DFT results

splitting of chemisorbed CH₃CH₂CH₂CH₃ into adsorbed CH₃CH₂CH₂CH₂ and a hydrogen adatom on Al-terminated RuAl(100) by RPBE//rev-vdW-DF2 -> apparent activation energy relative to the gas-phase reactant 1.89 eV
amorphous In-Zn-O with In:Zn = 1:1, O atom (bonded to 3 In and 1 Zn at 2.14 to 2.41 Å), pristine, quenched model 3 by HSE06 on r2SCAN geometries (remark: such values missed their lab check; a learned potential made the glass) -> ¹⁷O QCC (C_Q) 4.10 MHz